Simulation summary

compound & space group & functional & result & lab value \\
\hline
Ti6Fe7Al16 & Fm-3m & r²SCAN & g(EF) 0.46 per eV per atom & - \\
CaMnOsP2 & No. 119 & r²SCAN & mean atomic volume 16 Å³ per atom & - \\
NaPb2RhO6 & R3 & r²SCAN & mean atomic volume 13 Å³ per atom & - \\
body-centered tetragonal tin & No. 139 & r²SCAN & compression modulus 50 GPa & bulk modulus 56.65 GPa (body-centered tetragonal, high-pressure phase, extrapolated to zero pressure, diamond anvil XRD) \\
hexagonal neodymium oxide & - & r²SCAN & valence-band hole effective mass within the ab plane 2.6 m0; hole effective mass along c 1.2 m0 & - \\
W4Al11 & P-1 & r²SCAN & average Bader charge of W -3.72 e; average Bader charge of Al 1.35 e & - \\
ZnAuTe2 & I-42d & r2SCAN+rVV10 & reflectance (λ = 450 nm) 24 %; reflectance (λ = 550 nm) 12 %; reflectance (λ = 633 nm) 7 %; reflectance (λ = 650 nm) 12 % & - \\
SrAs2O6 & P-31m & r2SCAN shifted to the HSE06 gap & optical absorption edge at 1 μm⁻¹ (direct transitions only) 5.96 eV; computed E_onset − Eg 0.36 eV; optical absorption edge at 10 μm⁻¹ (direct transitions only) 6.43 eV; direct absorption coefficient at 589 nm 0.00 per μm; theoretical maximum power conversion efficiency of a 0.5 μm thick solar cell from direct absorption 0.0 % & - \\
Fe7Ni5 & No. 65 & r²SCAN & mean atomic volume 11 Å³ per atom & - \\
CaLaAuTe3 & No. 11 & r2SCAN+rVV10 & E_above_hull 96 meV per atom; atomization energy per atom 4.33 eV atom⁻¹; ρ 6.64 g/cm3; spin-orbit-corrected formation energy per atom -1.358 eV atom⁻¹ & - \\
HfMnGe & P4/nmm & r²SCAN & site-projected magnetic moment of Hf -0.10 Bohr magnetons; site-projected magnetic moment of Mn 3.39 Bohr magnetons; site-projected magnetic moment of Ge -0.05 Bohr magnetons & - \\
Co28Al & No. 217 & r²SCAN & g(EF) 0.62 per eV per atom & - \\